Calculated properties

At the optB88-vdW//rev-vdW-DF2 level, Al(C2H5)Cl* → AlCl* + C2H5* on Al-terminated NiAl(100) (remark: this method puts whole depositions too far uphill) shows a reaction energy for separately adsorbed reactants and products of -0.53 eV.
According to PBE0-D3(BJ)//ωB97X-D3(BJ), an intermediate in the gas-phase oxidative addition of N2H4 to NiCl2 to give Ni(NH2)2Cl2 (triplet, with both the old and the new bonds) (remark: not checked against measurements) has a ΔH_298 with respect to the isolated reactants of -116.1 kJ/mol.
According to binary-encounter-Bethe (BEB) theory on G0W0 levels//ωB97X-D3(BJ), gaseous FeOBr (name: bromooxoiron) (remark: not checked against measurements) has a k_ion (Maxwellian electrons, kBT = 2 eV) of 2.1e-16 m³/s, a k_ion (Maxwellian electrons, kBT = 3 eV) of 1.8e-15 m³/s, a k_ion (Maxwellian electrons, kBT = 5 eV) of 1.2e-14 m³/s and a k_ion (Maxwellian electrons, kBT = 10 eV) of 6.2e-14 m³/s.
At the PBEsol ΔSCF on r2SCAN+rVV10 geometries level, a Si atom (bonded to H and 3 N) of intact adsorbed SiH(NMe2)3 on hydroxylated m-ZrO2(-111) slab with 4.5 bridge-bonded OH per nm² of surface (coverage 0.75 per nm²) (remark: not checked against measurements; a bond of the surface opens) shows a Si 2p3/2 core-level shift with respect to Si with H and 3 N neighbors in free SiH(NMe2)3 of 0.24 eV.
At the HSE06 level, interstitial H near the interface of SiO2 on relaxed Si0.25Ge0.75(001) (1.5 Å into the amorphous SiO2 from interface 2, bonded to 1 O at charge +1, bonded to 1 Si at charge -1) (remark: one site in one model; the H stays a proton, with its electrons on the stack's own atoms; this method missed its lab check) shows an A_iso(29Si) of the atom with the highest spin population, q = 0 of -335.1 MHz.
According to rev-vdW-DF2//r2SCAN+rVV10, the reaction O-H* + O-GeF3* → (O)2GeF2* + HF (later ligand exchange; following O-H* + GeF4 → O-GeF3* + HF; the grafted Ge is bonded to one O and one OH of the surface) on amorphous SiO2 with 4.1 OH per nm² (1.45 nm² cell) (remark: r2SCAN+rVV10 missed its lab check on barriers; one patch of a glass that a learned potential made) has a forward activation energy of 0.87 eV and a reverse barrier from the adsorbed products of 0.45 eV.
At the r2SCAN level, an O atom (bonded to 3 Ga; 3.01 Å from the defect) at interstitial H (charge -1; as a hydroxyl; nearest metals Ga at 2.3 Å, Ga at 2.3 Å, Ga at 2.4 Å, Ga at 2.5 Å and Ga at 2.9 Å) in a-Ga2O3 (remark: not checked against measurements; a learned potential made the glass; metals trap two of the electrons; includes a lasting rearrangement of the glass; without the cell's charged background, about 0.2 eV higher per unit of positive charge; with the core hole its sign may differ) shows an initial-state O 1s binding energy relative to the average for oxygen in the defect-free film of 0.43 eV and an O 1s binding energy shift without final-state effects, relative to the same atom in the absence of the defect of 0.03 eV.
At the ωB97M-V//ωB97X-D3(BJ) level, the gas-phase ion-pair formation e⁻ + Se(NEt2)(OH) → Se(NEt2)⁺ + OH⁻ + e⁻ (remark: not checked against measurements) shows an Eth (thermochemical, 0 K) of 8.37 eV.
According to optB86b-vdW, a PtSe2/CuBiP2S6 heterostructure (monolayer on polar monolayer) (√3×√3 on 1×1 cells, rotated by 30°, the polar layer strained to fit, the polar layer's dipole away from PtSe2, which lies on its side without the Cu) (remark: not checked against measurements) has an E_VBM − E_vac (top side) of -5.814 eV and a conduction band edge Ec relative to the vacuum level on the upper side of -4.548 eV.
According to r2SCAN ΔSCF on HSE06 geometries, an added Al atom (bonded to 3 N at 1.84 to 1.91 Å; 2.1 Å into the amorphous Si3N4 from the interface) at a Si dangling bond (backed by three N) with Al in place of the Si (charge -1; spin moment 1 μB; 2.1 Å into the amorphous Si3N4 from the interface) in a stack of SiO2/Si3N4 (remark: atoms' shifts narrowly missed their lab check; one small model of the interface; the mean of any spin-split line) has a XPS binding energy of Al 2p from the valence-band edge of amorphous Si3N4, with single-line calibration to experiment of 71.58 eV.
At the r2SCAN level, the Ga vacancy at the Ga core of the perfect 60° dislocation in GaAs (F-43m) (Burgers vector 1/2⟨110⟩, line along ⟨110⟩, glide plane (111), core structure: glide set, with a 5/7 ring and a single period, one defect per 16.0 Å of line) shows a distance from the dislocation core center to the most stable site, q = -1 of 1.0 Å.
According to LAK ΔSCF on r2SCAN geometries, an O atom (neighbours In at 2.11 Å (which has 5 O), In at 2.23 Å (5 O), In at 2.30 Å (6 O), In at 2.31 Å (6 O); 2.41 Å from the defect) at interstitial H (charge -1; as H on metal; nearest metals In at 1.9 Å, In at 2.0 Å, In at 2.8 Å, Zn at 3.0 Å and In at 3.2 Å) in amorphous ternary oxide containing indium and zinc in a mole ratio of 5 to 1 (remark: not checked against measurements; a learned potential made the glass; usually not the lowest form at this charge; includes a lasting rearrangement of the glass; without the cell's charged background, about 0.2 eV higher per unit of positive charge) has an O 1s core-level shift (CLS) from the mean O binding energy in the pristine film of -0.28 eV.
At the rev-vdW-DF2//r2SCAN+rVV10 level, the reaction Pb* + F* + HI(g) → PbI* + HF(g) at a top Pb atom (originally bonded to 7 F) on PbF2(111) in the β phase (1.35 nm² cell) (remark: not checked against measurements; may include a rearrangement of the surface) shows an energy change on ligand uptake of -0.17 eV.
At the LAK on r2SCAN geometries level, a Zn atom (bonded to 4 O; 2.31 Å from the defect) at interstitial H (charge +1; as a hydroxyl; nearest metals Zn at 2.3 Å, Zn at 2.4 Å, Zn at 2.8 Å, Zn at 2.9 Å and In at 2.9 Å) in amorphous In-Ga-Zn oxide (In:Ga:Zn = 1:3:6) (remark: such values missed their lab check; a learned potential made the glass; the sign means little, as η is near 1) shows a ⁶⁷Zn quadrupole coupling C_Q (eQV_zz/h) of -15.3 MHz.
According to DD-RSH-CAM, Mo on Bi's site in rhombohedral Bi2Te3 (R-3m) has a nearest-neighbor Mo-Te distance (charge state 0) of 2.84 Å and a Mo dopant offset from the lattice site at q = 0 of 0.28 Å.
At the HSE06 on r2SCAN geometries level, a Ga atom (bonded to 4 O; 2.06 Å from the defect) at an O vacancy (charge +2; the missing O was bonded to 3 Ga; nearest metals Ga at 1.9 Å, Ga at 1.9 Å, Ga at 2.1 Å, Ga at 3.2 Å and Zn at 3.5 Å) in amorphous ternary oxide containing gallium and zinc in a mole ratio of 2 to 1 (remark: such values missed their lab check; a learned potential made the glass; includes a lasting rearrangement of the glass; the sign means little, as η is near 1) shows a quadrupole interaction constant C_Q of the ⁷¹Ga nucleus of -19.4 MHz.